Ni$_{7}$B$_{3}$ (space group P6$_{3}$mc, #186), (10$\bar{1}$0) facet, outermost layer Ni, subsurface 2 Ni
functional: r²SCAN
electron work function: 4.88 eV

SrNbVO$_{6}$ (space group P3, #143), (10$\bar{1}$0) facet, outermost layer half a plane of SrO$_{2}$, subsurface V, from the bulk band edges
functional: r²SCAN
E$_{vac}$ − E$_{CBM}$: 3.76 eV

alpha-arsenic(III) selenide, (021) facet, outermost layer 2 Se, subsurface As
functional: r2SCAN+rVV10
onset of empty surface states below the bulk CB edge: 0.48 eV
half the trace of the surface stress tensor (tensile positive): 0.5 N/m

Tb2Co2I (space group P63/mmc), (0001) surface, ending in half a plane of I over Tb
functional: r²SCAN
half the trace of the surface stress tensor (tensile positive): 0.1 N/m

LiNbF6 (space group R-3), (10-14) surface, ending in half a plane of F over half a plane of F and LiNbF2, from the bulk band edges
functional: HSE06
ionization potential: 12.00 eV

Ca$_{6}$SnO$_{8}$ (space group Fm$\bar{3}$m, #225), $\mathrm{H_{i}}$ defect
functional: HSE06
trap level E$_{t}$ − E$_{v}$ (+/-): 4.04 eV
trap depth E$_{c}$ − E$_{t}$ (+/-): 0.87 eV

Nb(HPO$_{3}$)$_{2}$ (space group P$\bar{1}$, #2)
functional: r2SCAN+rVV10
E$_{f}$: -2.00 eV/atom

InSiTe$_{3}$ (space group C2/m, #12), $\mathrm{H_{i}}$ defect, growth conditions most conducive to defect formation
functional: r2SCAN+rVV10 with HSE06 band edges
remark: further charges may be stable
ΔE$_{f}$(q = +1) with the Fermi energy at the VBM: 0.85 eV
ΔE$_{f}$(q = -1) with the Fermi energy at the VBM: 2.82 eV